Computed values

According to rev-vdW-DF2, CH3CCH adsorbed on Al/Rh-terminated RhAl(110) (remark: this method missed its lab check on binding energies) has a Gibbs adsorption energy within the harmonic approximation at 200 °C and 10 Pa of -1.00 eV, a Gibbs adsorption energy within the harmonic approximation at 300 °C and 10 Pa of -0.74 eV and a Gibbs adsorption energy within the harmonic approximation at 400 °C and 10 Pa of -0.48 eV. At the optB88-vdW//rev-vdW-DF2 level, Rh(111) with adsorbed Al(CH₃)₂Cl (remark: the same calculation in rev-vdW-DF2 missed its lab check on binding energies; some starts fell apart, so it may be short-lived) shows a Gibbs adsorption energy within the harmonic approximation at 200 °C and 10 Pa of -0.53 eV, a Gibbs adsorption energy within the harmonic approximation at 300 °C and 10 Pa of -0.26 eV and a Gibbs adsorption energy within the harmonic approximation at 400 °C and 10 Pa of 0.02 eV. At the rev-vdW-DF2 level, Mo(111) with adsorbed MoCl₄ (remark: this method missed its lab check on binding energies; some starts fell apart, so it may be short-lived) shows a Gibbs adsorption energy within the harmonic approximation at 200 °C and 10 Pa of -4.23 eV, a Gibbs adsorption energy within the harmonic approximation at 300 °C and 10 Pa of -3.95 eV and a Gibbs adsorption energy within the harmonic approximation at 400 °C and 10 Pa of -3.67 eV. At the RPBE//rev-vdW-DF2 level, AlF3 adsorbed on Al/Co-terminated CoAl(110) (remark: the same calculation in rev-vdW-DF2 missed its lab check on binding energies) shows a Gibbs adsorption energy within the harmonic approximation at 200 °C and 10 Pa of 0.07 eV, a Gibbs adsorption energy within the harmonic approximation at 300 °C and 10 Pa of 0.32 eV and a Gibbs adsorption energy within the harmonic approximation at 400 °C and 10 Pa of 0.57 eV. According to r²SCAN+rVV10//rev-vdW-DF2, HCHO on the Ni/Si-terminated (111) surface of NiSi (remark: the same calculation in rev-vdW-DF2 missed its lab check on binding energies) has a Gibbs adsorption energy within the harmonic approximation at 200 °C and 10 Pa of -1.19 eV, a Gibbs adsorption energy within the harmonic approximation at 300 °C and 10 Pa of -0.93 eV and a Gibbs adsorption energy within the harmonic approximation at 400 °C and 10 Pa of -0.67 eV. At the optB88-vdW//rev-vdW-DF2 level, CH₃F adspecies on the Al termination of Al₃Ta(110) (remark: the same calculation in rev-vdW-DF2 missed its lab check on binding energies) shows a Gibbs adsorption energy within the harmonic approximation at 200 °C and 10 Pa of 0.72 eV, a Gibbs adsorption energy within the harmonic approximation at 300 °C and 10 Pa of 0.92 eV and a Gibbs adsorption energy within the harmonic approximation at 400 °C and 10 Pa of 1.12 eV. According to rev-vdW-DF2, AlBr on the Al/Sc-terminated (111) surface of Al₃Sc (remark: this method missed its lab check on binding energies) has a Gibbs adsorption energy within the harmonic approximation at 200 °C and 10 Pa of -0.83 eV, a Gibbs adsorption energy within the harmonic approximation at 300 °C and 10 Pa of -0.59 eV and a Gibbs adsorption energy within the harmonic approximation at 400 °C and 10 Pa of -0.35 eV. At the r²SCAN+rVV10//rev-vdW-DF2 level, Si₃H₈ adspecies on the Si termination of NiSi₂(111) (remark: the same calculation in rev-vdW-DF2 missed its lab check on binding energies) shows a Gibbs adsorption energy within the harmonic approximation at 200 °C and 10 Pa of 0.73 eV, a Gibbs adsorption energy within the harmonic approximation at 300 °C and 10 Pa of 0.97 eV and a Gibbs adsorption energy within the harmonic approximation at 400 °C and 10 Pa of 1.21 eV. At the rev-vdW-DF2 level, Cu(111) with adsorbed NO (remark: this method missed its lab check on binding energies) shows a Gibbs adsorption energy within the harmonic approximation at 200 °C and 10 Pa of -0.06 eV, a Gibbs adsorption energy within the harmonic approximation at 300 °C and 10 Pa of 0.18 eV and a Gibbs adsorption energy within the harmonic approximation at 400 °C and 10 Pa of 0.42 eV. At the r²SCAN+rVV10//rev-vdW-DF2 level, [Al(N(CH₃)₂)2Cl] adsorbed on a γ-TiAl(110) slab terminated by Al atoms (remark: the same calculation in rev-vdW-DF2 missed its lab check on binding energies; the slab's lower magnetic state isn't used) shows a Gibbs adsorption energy within the harmonic approximation at 200 °C and 10 Pa of -1.45 eV, a Gibbs adsorption energy within the harmonic approximation at 300 °C and 10 Pa of -1.14 eV and a Gibbs adsorption energy within the harmonic approximation at 400 °C and 10 Pa of -0.82 eV. At the rev-vdW-DF2 level, W((CH3)3CN)2(N(CH3)2)2 adsorbed on Si-terminated tetragonal WSi2(112) (remark: this method missed its lab check on binding energies) shows a Gibbs adsorption energy within the harmonic approximation at 200 °C and 10 Pa of -0.80 eV, a Gibbs adsorption energy within the harmonic approximation at 300 °C and 10 Pa of -0.41 eV and a Gibbs adsorption energy within the harmonic approximation at 400 °C and 10 Pa of -0.02 eV. At the RPBE//rev-vdW-DF2 level, Ru(101̄5) with adsorbed CH₃NC(CH₃)NCH₂ (remark: the same calculation in rev-vdW-DF2 missed its lab check on binding energies) shows a Gibbs adsorption energy within the harmonic approximation at 200 °C and 10 Pa of -0.87 eV, a Gibbs adsorption energy within the harmonic approximation at 300 °C and 10 Pa of -0.57 eV and a Gibbs adsorption energy within the harmonic approximation at 400 °C and 10 Pa of -0.28 eV.